Task: estimate the r2SCAN-D4/SMD//B3LYP-D4 result for the breaking of the Si-O bond in a cluster model of SiO2, Si(OSiH3)3-OSiH3, on reaction with H3PO4 in the aqueous phase (plus 3 explicit H2O, etchant conc. 1 M, proceeding associatively) (remark: this method missed its lab check).
Answer: free energy of activation ΔG_act (25 °C, max. rise from reactants or any prior minimum) 76.7 kJ/mol and log10(k_Eyring/s⁻¹) per bond at 25 °C with 1 mol/L etchant -0.6

Q: What does CCSD(T)//ωB97X-D3(BJ) give for the gas-phase dissociation ZnH(NEtMe) → ZnH + NEtMe (remark: not checked against measurements)?
A: The bond strength (BDE, 0 K) is 3.27 eV.